First-principles data

PtCuSi [F-43m] was studied in r2SCAN, where its distance between the nearest copper and silicon atoms equals 2.42 angstrom and its distance between the nearest platinum and silicon atoms equals 2.42 angstrom.
Gd1 Rb1 Se1 Te1 [#160] was studied in r²SCAN+rVV10, where its distance between the nearest gadolinium and selenium atoms equals 2.93 angstrom, its distance between the nearest gadolinium and tellurium atoms equals 3.10 angstrom and its distance between the nearest rubidium and selenium atoms equals 3.45 angstrom.
Cs$_{2}$Cu$_{3}$SnF$_{12}$ (cesium copper tin fluoride) [#14] was studied in r²SCAN+U, where its distance between the nearest copper and fluorine atoms equals 1.90 angstrom, its distance between the nearest tin and fluorine atoms equals 1.97 angstrom and its distance between the nearest cesium and fluorine atoms equals 3.10 angstrom.
Within r2SCAN, NdRh₂Ge₂ [I4/mmm] is found to have a distance between the nearest rhodium and germanium atoms of 2.45 angstrom and a distance between the nearest neodymium and germanium atoms of 3.22 angstrom.
Within r2SCAN, K$_{2}$PrNpO$_{6}$ (potassium praseodymium neptunium oxide) [#225] is found to have a distance between the nearest neptunium and oxygen atoms of 2.01 angstrom, a distance between the nearest praseodymium and oxygen atoms of 2.36 angstrom and a distance between the nearest potassium and oxygen atoms of 3.10 angstrom.
Cr2 Mg1 O10 P2 [#70] was studied in r²SCAN+U, where its distance between the nearest phosphorus and oxygen atoms equals 1.53 angstrom, its distance between the nearest chromium and oxygen atoms equals 1.78 angstrom and its distance between the nearest magnesium and oxygen atoms equals 2.20 angstrom.
CsLaHgI$_{6}$ (cesium lanthanum mercury iodide) [#5] was studied in r²SCAN+rVV10, where its distance between the nearest mercury and iodine atoms equals 2.74 angstrom, its distance between the nearest lanthanum and iodine atoms equals 3.08 angstrom and its distance between the nearest cesium and iodine atoms equals 3.80 angstrom.
Ti$_{6}$VS$_{12}$ (titanium vanadium sulfide) [#12] was studied in r2SCAN, where its distance between the nearest titanium and sulfur atoms equals 2.37 angstrom and its distance between the nearest vanadium and sulfur atoms equals 2.46 angstrom.
ErRh3Si2 [Imma] was studied in r2SCAN, where its distance between the nearest rhodium and silicon atoms equals 2.39 angstrom and its distance between the nearest erbium and rhodium atoms equals 3.03 angstrom.
F2 Fe2 O8 Pb1 V2 [#12] was studied in r²SCAN+U, where its distance between the nearest vanadium and oxygen atoms equals 1.63 angstrom, its distance between the nearest iron and fluorine atoms equals 1.97 angstrom and its distance between the nearest lead and oxygen atoms equals 2.56 angstrom.
Within r²SCAN+U+rVV10, TlSnVCl$_{6}$ (thallium tin vanadium chloride) [#149] is found to have a distance between the nearest vanadium and chlorine atoms of 2.40 angstrom, a distance between the nearest tin and chlorine atoms of 2.80 angstrom and a distance between the nearest thallium and chlorine atoms of 3.14 angstrom.
intermetallic BaCa$_{2}$Au$_{3}$ [#65] was studied in r2SCAN, where its distance between the nearest calcium and gold atoms equals 3.03 angstrom and its distance between the nearest barium and gold atoms equals 3.25 angstrom.
MoAlSi [Fdd2] was studied in r2SCAN, where its distance between the nearest aluminum and silicon atoms equals 2.56 angstrom and its distance between the nearest molybdenum and silicon atoms equals 2.58 angstrom.
Within r2SCAN, intermetallic Zr$_{2}$CoPd [#38] is found to have a distance between the nearest zirconium and cobalt atoms of 2.65 angstrom and a distance between the nearest zirconium and palladium atoms of 2.77 angstrom.
Within r2SCAN, Y$_{2}$Sc$_{4}$Ga$_{3}$N$_{3}$ (yttrium scandium gallium nitride) [#15] is found to have a distance between the nearest scandium and nitrogen atoms of 2.19 angstrom, a distance between the nearest yttrium and nitrogen atoms of 2.48 angstrom and a nearest-neighbour Ga–Ga distance of 2.85 angstrom.
Cs$_{2}$TlCa$_{2}$F$_{7}$ (cesium thallium calcium fluoride) [#139] was studied in r2SCAN, where its distance between the nearest calcium and fluorine atoms equals 2.22 angstrom, its distance between the nearest cesium and fluorine atoms equals 2.97 angstrom and its distance between the nearest thallium and fluorine atoms equals 3.13 angstrom.